DFT results

HfZrTiSiO8 (space group I-4m2), +2% biaxial strain in the (110) plane / DFT-PBE / electron band mass: 1.71 m₀
tetragonal calcium titanium oxide perovskite, uniaxial [110] strain of -2% / DFT-PBEsol (remark: doubtful) / electron band mass: 0.80 m₀
Si2CO6 (space group C2, No. 5), uniaxial [010] strain of +2% / PBE+D3 / electron band mass: 0.54 m₀
Ag2GeO2 (space group C2/c), +3% uniaxial strain along [001] / DFT-PBEsol / electron band mass: 0.76 m₀
GeBi3SbS7 (space group P3m1, No. 156) / DFT (LDA) / electron band mass: 0.22 m₀
SnSiO4 (space group C2/m, No. 12), +2% equibiaxial strain in (100) / DFT (LDA) / electron band mass: 0.53 m₀
PbTi2SnO6 (space group P4/mmm, No. 123), under an applied pressure of 4.5 GPa / DFT-PBEsol (remark: doubtful) / electron band mass: 0.63 m₀
W4SeS7 (space group Cm, No. 8), -1% equibiaxial strain in (100) / r2SCAN+rVV10 (remark: doubtful) / electron band mass: 0.50 m₀
Ge2SnSiO8 (space group Immm, No. 71), -1.6% equibiaxial strain in (010) / DFT-PBEsol / electron band mass: 0.28 m₀
monoclinic rubidium tantalate (space group C2/m, No. 12), uniaxial [010] strain of +1.2% / DFT-PBEsol (remark: doubtful) / electron band mass: 2.70 m₀
SnGe3S2Se2 (space group Pm), -1.2% uniaxial strain along [010] / DFT-PBEsol (remark: doubtful) / electron band mass: 0.21 m₀
Zn3P2O8 (space group C2/c, No. 15), +2.4% [001] uniaxial strain, lateral dimensions fixed / DFT-PBE / electron band mass: 0.44 m₀
rutile stannic oxide (space group P4_2/mnm, No. 136), uniaxial [001] strain of -1.5% / DFT-PBE / electron band mass: 0.18 m₀ [observed: unstrained SnO2 (P42/mnm): electron mass 0.3 m_e (density-of-states)]
Tl2As2SnS6 (space group P-3, No. 147), +1.2% equibiaxial strain in (0001) / DFT (LDA) / electron band mass: 0.45 m₀
Si2GeO6 (space group C2, No. 5) / r2SCAN+rVV10 / electron band mass: 0.51 m₀
ScPb2NbO6 (space group Pmm2, No. 25) / DFT-PBE (remark: doubtful) / electron band mass: 0.96 m₀
rock-salt magnesium sulphide (space group Fm-3m, No. 225) / GLLB-SC / electron band mass: 0.39 m₀
Ba2Li2CS (space group P-6m2) / DFT (r2SCAN) / electron band mass: 0.36 m₀
TiWO5 (space group Pm, No. 6), +1% equibiaxial strain in (001) / DFT-PBEsol (remark: doubtful) / electron band mass: 0.73 m₀
Sc2AlN3 (space group Immm, No. 71), +1.5% equibiaxial strain in (001) / r2SCAN+rVV10 (remark: doubtful) / electron band mass: 0.34 m₀
Pd3Nb2S8 (space group Pbam) / DFT-PBE / electron band mass: 0.82 m₀
WMoSe4, 2D sheet / SCAN / electron band mass: 0.43 m₀
Mg2SnSiO6 (space group Cm, No. 8) / mBJ / electron band mass: 0.60 m₀
Ge2SeTe (space group Cm, No. 8), +1% equibiaxial strain in (010) / DFT (r2SCAN) / electron band mass: 0.24 m₀